DFT results

## SiO<sub>2</sub> (I4<sub>1</sub>/amd)
PET-OMAD-S (machine-learned potential) results
relative total energy (C2/c phase taken as zero): 124.5 meV atom⁻¹